Simulation summary

r2SCAN+U+rVV10 predicts that NiSc<sub>2</sub>SbO<sub>6</sub> (P6<sub>3</sub>/m, #176) (remark: the magnetic order is undecided) has a net magnetic moment of 0.03 μB/atom. r2SCAN+rVV10 predicts that Mg<sub>5</sub>SiP<sub>2</sub> (C2/c, #15) has a density of 2.04 g/cm³, an energy above competing phases of 31 meV/atom and a cohesive energy of 3.18 eV/atom. r2SCAN+rVV10 gives Bi<sub>2</sub>PdHfSe<sub>6</sub> (P4/mmm, #123) a net magnetic moment of 0.00 μB/atom. PBEsol predicts that Sr7LaGe2V6O24 (R-3m) has a formation energy of -2.74 eV/atom. r2SCAN predicts that Ba3Zn2O5 (C2/c) has a density of 5.85 g/cm³, an energy above competing phases of 20 meV/atom and a cohesive energy of 4.68 eV/atom. r2SCAN+U gives Sr<sub>2</sub>CoGaO<sub>5</sub> (Cc, #9) a net magnetic moment of 0.00 μB/atom. r2SCAN+U gives Cu<sub>8</sub>Fe<sub>4</sub>Sc<sub>4</sub>Sn<sub>2</sub>O<sub>21</sub> (P1, #1) a volume of 12.1 Å³/atom. r2SCAN+rVV10 gives Al<sub>3</sub>O<sub>4</sub> (C2/c, #15) a net magnetic moment of 0.00 μB/atom.